rhombohedral Mo₂WB₆ (R3̄m, No. 166)
functional: HSE06 hybrid DFT
average volume per atom: 8.7 A^3/atom

monoclinic Hf₂TiSe₄Te₂ (C2/m, No. 12)
functional: rVV10
density of states within about 0.2 eV of the Fermi energy: 0.297 states/eV per atom
modulus of rigidity (Hill average): 19.20 GPa
aggregate Young's modulus Y (VRH): 47.79 GPa
Hill-averaged Poisson ratio: 0.244

tetragonal InY₄Ga₃ (P4/mmm, No. 123)
functional: HSE06 hybrid DFT
calculated E_gap: 0.00 eV

trigonal Ge₅Si (P3m1, No. 156), uniaxial strain ε = -0.8% along [0001]
functional: HSE06 hybrid DFT
calculated E_gap: 0.92 eV

orthorhombic K₂Ag₄BiAs (Pmm2, No. 25)
functional: PET-MAD-S 1.6 (machine-learned potential)
formation energy from the elements: -0.16 eV per atom

cubic Pd₃Rh (Pm3̄m, No. 221), lattice parameters set to Pd₃Ag values
functional: LDA+SOC
remark: doubtful
mean Fermi speed: 2.365 10⁵ m/s

CoPtNi2N (P4/mmm)
functional: PBEsol+DMFT
remark: not the ground state
largest persistent d-electron local moment in the paramagnet: 0.921 μ_B
largest instantaneous d-electron local moment: 1.625 μ_B
quasiparticle mass renormalization: 2.081

monoclinic TlVBr₆ (C2/m, No. 12)
functional: r2SCAN meta-GGA
remark: without LO-TO splitting
highest phonon wavenumber at q = 0 (without LO–TO splitting): 236 cm^-1